Calculated properties

DFT (LDA) run on GaRuMg(110) surface [I4mm], 13.5 Å film finished: computed band gap = 0.00 eV
HSE06+D3(BJ) run on Sn2NbS6 [R-3], freestanding sheet, 1 layer finished: computed band gap = 0.00 eV